Calculated properties

At the PBEsol's bands and phonons, by Fröhlich's formula level, RaTe$_3$ [P$\bar{4}$2$_1$m] shows a larger of the electron and hole Fröhlich coupling constants of 1.5.